Q: What does PBEsol ΔSCF on r²SCAN geometries give for a Ta atom (bonded to 5 N at 2.17 to 2.50 Å and 1 O at 2.27 Å; in the electrode's outer plane) in a stack of TaN(001)/m-HfO2(001)/TaN(001) MIM structure (remark: atoms' shifts narrowly missed their lab check; one small model of the interface; the stack has a lower, rebuilt form)?
A: The Ta 4f binding-energy shift from gaseous TaF5 (Fermi-level reference for the solid, vacuum-level reference for the gas) is -11.35 eV, the shift in Ta 4f binding energy from its average over the electrode's interior tantalum atoms is 0.15 eV, the initial-state Ta 4f binding-energy shift with respect to the average line position in the electrode interior is 0.19 eV and the final-state contribution to the Ta 4f core-level shift relative to the mean line inside the electrode is -0.04 eV.